First-principles data

When the recoil ejection of HfCl(OH2) from the surface of amorphous HfO2 with 6.7 OH per nm², then modified (added HCl: 3.3 per nm²) (kick along the outward normal to the group fragment of 1 Hf, 1 Cl, 1 O and 2 H as a whole, which has 5 Hf-O bonds to the surface and whose Hf lies 2.37 Å below the highest atom, 1.19 nm² cell at 0 K, one trajectory after a recoil of 11.6 eV, the departing fragment being the kicked atoms with any ligands that hung on them, less any that have broken away) is calculated with r2SCAN molecular dynamics (remark: may be off, as the trajectory didn't conserve energy well; a learned potential made the glass), the perpendicular kinetic energy of the ejecting fragment, t = 17.8 fs is 9.47 eV, the perpendicular kinetic energy of the ejecting fragment, t = 37.3 fs is 6.20 eV, the perpendicular kinetic energy of the ejecting fragment, t = 61.3 fs is 3.54 eV, the perpendicular kinetic energy of the ejecting fragment, t = 94.3 fs is 2.20 eV, the perpendicular kinetic energy of the ejecting fragment, t = 140.8 fs is 0.89 eV and the perpendicular kinetic energy of the ejecting fragment, t = 206.8 fs is 0.66 eV. We ran r2SCAN molecular dynamics on the recoil ejection of AlCl2 from the surface of initially bare Al(100), then modified (added Cl: 18.9 per nm²) (kick along the outward normal to the group AlCl2 as a whole, which has 2 Al-Cl bonds to the surface and whose Al lies 1.30 Å below the highest atom, 1.27 nm² cell at 0 K, one trajectory after a recoil of 2.353 eV, the departing fragment being the kicked atoms with any ligands that hung on them, less any that have broken away) (remark: may be off, as the trajectory didn't conserve energy well) and found that its perpendicular kinetic energy of the ejecting fragment, t = 27.34 fs is 1.71 eV, its perpendicular kinetic energy of the ejecting fragment, t = 58.51 fs is 0.86 eV, its perpendicular kinetic energy of the ejecting fragment, t = 105.25 fs is 0.32 eV, its perpendicular kinetic energy of the ejecting fragment, t = 362.38 fs is 0.03 eV, its perpendicular kinetic energy of the ejecting fragment, t = 557.17 fs is 0.06 eV and its perpendicular kinetic energy of the ejecting fragment, t = 716.89 fs is 0.06 eV.